Computed values

We ran PBEsol on ScCu2Al (space group Fm-3m) and found that its logarithmic mean energy of the phonons that couple is 14.8 meV and its product of λ and the phonons' mean square energy is 127 meV².
When ScPd5Al2 (space group I4/mmm) is calculated with r2SCAN, the net magnetic moment is 0.0 μB/atom.